Computed values

O on S's site next to Ti on Mo's site in 2H-MoS2 (space group P63/mmc) (2H polytype, at the measured lattice, charge -2, atom: Ti with 1 O at 2.02 Å and 5 S at 2.41 to 2.42 Å, part of the defect) was studied in HSE06 ΔSCF on r²SCAN geometries (remark: such values missed their lab check, which had only other elements), where its core-level Ti 2p binding-energy shift (relative to Ti on Mo's site at charge -2) equals 0.24 eV.
V_O–Mg_Ti in rutile TiO2 (charge 0, atom: Ti with 5 O at 1.77 to 1.93 Å, 2.3 Å from the defect) was studied in HSE06 ΔSCF on r²SCAN geometries (remark: such values missed their lab check, which had only other elements), where its core-level Ti 2p binding-energy shift (relative to the perfect crystal) equals -0.39 eV.
A Ti atom (bonded to 5 N at 2.01 to 2.16 Å; 2.2 Å from the defect's centre; in the electrode's outer plane) at an O vacancy (2.2 Å into the amorphous HfO2 from the electrode's outer plane) in a stack of a-HfO2 between two TiN(001) contacts was studied in LAK ΔSCF on r²SCAN geometries (remark: atoms' shifts narrowly missed their lab check; one small model of the interface; the stack has a lower, rebuilt form; includes a wider rearrangement of the stack; atoms move off their sites), where its core-level Ti 2p binding-energy shift (relative to the same atom without the defect) equals -0.09 eV.
Within r²SCAN ΔSCF, a Ti atom (bonded to 5 N at 2.06 to 2.15 Å and 1 O at 2.15 Å; bonded to the added O; 2.2 Å into the electrode from the electrode's outer plane) at interstitial O (2.3 Å into the electrode from the electrode's outer plane) in a stack of TiN(001)/a-ZrO2/TiN(001) stack with 5.2 extra O atoms per nm² (remark: atoms' shifts narrowly missed their lab check; one small model of the interface; includes a wider rearrangement of the stack; atoms move off their sites) is found to have a core-level Ti 2p binding-energy shift (relative to the same atom without the defect) of 0.06 eV.